DFT results

monoclinic In2Ga2P2SbAs (space group Pm, monoclinic), 46% unlike-species pairs, Pm ordering by DFT (r2SCAN) (remark: doubtful: the gap is so narrow that the bands may be crossed or inverted) → calculated energy gap 0.14 eV
LaYAl2O6 (space group I-42m) by DFT-PBEsol → calculated energy gap 3.62 eV